Computed values

We ran r2SCAN+rVV10 on 4H-SiC(0001), with one H on each top Si atom, after adsorbing 4.1 HF per nm² (lateral cell area of 0.98 nm²) (remark: a rebuilt layer, which a real surface needn't reach; from a provisional projection; on the hexagonally stacked one of this polytype's two terraces) and found that its average C-Si back-bond ICOHP before surface modification (bonds that stay intact, surface C that receives 1 added H) is -7.08 eV and its final-state average ICOHP of the unbroken back bonds to Si of surface C atoms having 1 added H neighbors is -7.24 eV.
When the reaction of adsorbed HCl with adsorbed O to give adsorbed OH and adsorbed Cl on the Si-terminated (101̄2) surface of NbSi₂ is calculated with optB88-vdW//rev-vdW-DF2 (remark: not checked against measurements; the surface itself rearranges), the reaction energy at infinite separation of the adsorbed species is -0.88 eV.
We ran harmonic transition-state theory on RPBE//rev-vdW-DF2 on H loss from NH₂* to give NH* and H* on Si-terminated C49-TiSi₂(021) (a axis shortest, b axis longest) and found that its log10 of the forward rate constant in s⁻¹ at 200 °C is 0.9, its log10 of the forward rate constant in s⁻¹ at 300 °C is 3.0, its log10 of the forward rate constant in s⁻¹ at 400 °C is 4.5 and its log10 of the reverse rate constant in s⁻¹ at 300 °C, per site at unit coverages is 4.1.
When the Rb–Pt pair (neutral atoms, isolated) (collision: head-on, energy: CM frame, electronic state: lowest found) is calculated with scalar-relativistic MP2 (remark: not checked against measurements; lacks spin-orbit coupling, which matters here), the distance of closest approach at 1 eV is 1.888 Å, the distance of closest approach at 3 eV is 1.801 Å, the distance of closest approach at 10 eV is 1.636 Å, the distance of closest approach at 30 eV is 1.434 Å and the distance of closest approach at 100 eV is 1.181 Å.
We ran ωB97M-V//ωB97X-D3(BJ) on C₂H₃⁻ formation by dissociative electron capture in gaseous GeH(vinyl) with loss of neutral GeH (remark: not checked against measurements) and found that its 0 K thermochemical threshold energy is 2.44 eV.
When an In atom (bonded to 5 O; 3.56 Å from the defect) at an O vacancy (charge +2; the missing O was bonded to 1 In, 1 Ga and 2 Zn; nearest metals In at 2.2 Å, Ga at 2.4 Å, Zn at 2.4 Å, Zn at 2.5 Å and In at 3.6 Å) in InGaZnO₄ (amorphous, quench rate = 270 K/ps) is calculated with r2SCAN meta-GGA (remark: not checked against measurements; a learned potential made the glass; without the cell's charged background, about 0.2 eV higher per unit of positive charge; with the core hole its sign may differ), the initial-state ΔBE(In 1s) vs. the In mean in the defect-free film is 0.55 eV and the initial-state contribution to the In 1s binding energy shift, referenced to the same atom with no defect present is 0.22 eV.
When Me2NSiH3 on a clean Ta(110) surface (molecularly adsorbed at 0.81 per nm²) is calculated with r2SCAN+rVV10 (remark: at best metastable, as a reacted form is lower in r2SCAN+rVV10), the shortest bond length between an Si atom of the adsorbate and an Ta atom of the surface is 2.63 Å, the shortest bond length between an N atom of the adsorbate and an Ta atom of the surface is 2.26 Å, the shortest bond length between an H atom of the adsorbate and an Ta atom of the surface is 1.89 Å, the largest change in Si-H bond length on adsorption is 0.214 Å, the largest change in Si-N bond length on adsorption is 0.156 Å and the largest change in C-N bond length on adsorption is 0.032 Å.
We ran HSE06 hybrid DFT on Fᵢ-Hᵢ in baddeleyite-type hafnium oxide (total spin moment of 1 μB in the +1 charge state and 0 μB in the 0 charge state) and found that its mass-weighted displacement ΔQ between charge states +1 and 0 is 3.51 amu^½ Å and its maximum atomic displacement between charge states +1 and 0 is 0.30 Å.
When rutile TiO₂ codoped with 1 Al_Ti and 1 F_O per 8 f.u. (most energetically favorable configuration examined, (110) film with 0% biaxial misfit strain, symmetry Cm, ideal rutile parent-cell axes a ≤ b) is calculated with DFT-LDA (remark: not checked against measurements), the lattice constant a is 4.537 Å, the lattice constant b is 4.537 Å, the c-axis lattice constant is 2.914 Å, the volume per formula unit is 30.00 Å3 and the largest cell-angle deviation Δθ_max from 90° is 0.8 deg.
When the elementary step *AlH₃F + *WOF₃ → *WHOF₃ + *AlH₂F on the W(110) surface is calculated with rev-vdW-DF2 (remark: this method missed its lab check; the saddle is only one stage's, and another may be higher; DFT didn't follow the whole path), the transition-state energy relative to the separately adsorbed reactants is 1.31 eV.
We ran r2SCAN+rVV10 on wurtzite GaN containing 8.33 at.% boron relative to total cations ((0001)-oriented film at +3% biaxial strain, single Ga₄₄B₄N₄₈ special quasirandom structure) (remark: not checked against measurements) and found that its a is 3.219 Å and its c-axis lattice parameter is 5.019 Å.
When the etch step (*O)3SiF + HCl(g) → (*O)2SiClF + *OH (HCl breaking the Si-O back bond) on (101) face of low cristobalite (SiO₂) bearing 4.9 F atoms per nm² (periodic slab with a lateral area of 1.63 nm²) is calculated with transition-state theory on RPBE//r2SCAN+rVV10 (remark: r2SCAN+rVV10 missed its lab check on barriers), the decadic logarithm of the barrier-crossing frequency per vacant site in s⁻¹ from the gas at 1 Torr and 25 °C is -25.7, the decadic logarithm of the barrier-crossing frequency per vacant site in s⁻¹ from the gas at 1 Torr and 250 °C is -13.7 and the decadic logarithm of the barrier-crossing frequency per vacant site in s⁻¹ from the gas at 1 Torr and 600 °C is -7.2.